DFT results

As measured, MnI2 (P-3m1) has a = 4.146, c = 6.829 Å (CdI2 type, 298 K). CdI2-type MnI2 was studied in rev-vdW-DF2, where its lattice constant a equals 4.100 Å and its lattice constant c equals 6.762 Å.